First-principles data

the gas-phase abstraction MoI4 + SiH3 → MoI3 + SiH3I by ωB97X-D3(BJ) → activation entropy at 298 K and 1 bar (from separated reactants, quartet path) -156.3 J/(mol K), zero-point contribution to the activation enthalpy (from separated reactants, quartet path) 12.2 kJ/mol
gas-phase formation of SiH3OCHO and HN(CH3)2 from SiH3N(CH3)2 and HCOOH by protonolysis by ωB97X-D3(BJ) → activation entropy at 298 K and 1 bar relative to the separated reactants on the singlet surface -179.2 J/(mol K), zero-point vibrational energy contribution to the enthalpy of activation from separated reactants along the singlet path -1.2 kJ/mol
the gas-phase oxidative addition RhCl(PF3) + HCl → RhHCl2(PF3) by ωB97X-D3(BJ) → ΔS_act at 298 K and 1 bar (triplet PES, separated reactants as reference) -116.9 J/(mol K), ΔZPE‡ relative to separated reactants (triplet path) -1.4 kJ/mol
gas-phase reaction MoH2Cp2 + cyclo[OSiH2OSiH2OSiH2OSiH2] → MoH(OSiH2OSiH2OSiH2OSiH3)Cp2, second reactant: a molecular model of a siloxane ring of four Si; surface modeled: silica by ωB97X-D3(BJ) → activation entropy at 298 K and 1 bar relative to the separated reactants on the singlet surface -200.6 J/(mol K), zero-point vibrational energy contribution to the enthalpy of activation from separated reactants along the singlet path 4.1 kJ/mol